Computed values

According to r²SCAN, benitoite-type TiBaSi3O9 has an rms displacement of Ba along c at 298 K of 0.131 angstrom, a root mean square atomic displacement (Ba, ⊥ c, 298 K) of 0.095 angstrom, an rms displacement of Ti along c at 298 K of 0.062 angstrom, a root mean square atomic displacement (Ti, ⊥ c, 298 K) of 0.070 angstrom, an rms displacement of Si along c at 298 K of 0.069 angstrom and a root mean square atomic displacement (Si, ⊥ c, 298 K) of 0.062 angstrom.